At the r2SCAN level, monoclinic Cu5Au6In (P2/m, #10) shows a density of 14.57 g/cm³, an energy above competing phases of 27 meV/atom, a cohesive energy of 3.60 eV/atom and a states at Fermi level of 0.29 per eV per atom. At the r2SCAN level, the (21-31) surface of Lu2Co3Al (R-3m) shows a surface energy of 1.8 J/m². According to r2SCAN+rVV10, monoclinic MgZn2Te3 (33-1) (Cc, #9) has a surface energy of 0.4 J/m². According to r2SCAN, BiO2 (C2/c) has a density of 9.34 g/cm³, an energy above competing phases of -1 meV/atom and a cohesive energy of 3.75 eV/atom.